Calculations on CuCoTa4 [P4/mcc, #124] with DFT-r2SCAN yield an interband ε2 (3 eV) of 16 and an interband ε2 (5 eV) of 13.
With r²SCAN+U, we obtain for V2MnK2O7 [P-421m, #113] an electrons per atom (filled shells, K 3p) of 6.0, a band centre from the valence band top (filled shells, K 3p) of -12.29 eV, an electrons per atom (filled shells, Mn 3d) of 5.1, a band centre from the valence band top (filled shells, Mn 3d) of -2.26 eV, an electrons per atom (filled shells, V 3d) of 2.9 and a band centre from the valence band top (filled shells, V 3d) of -4.19 eV.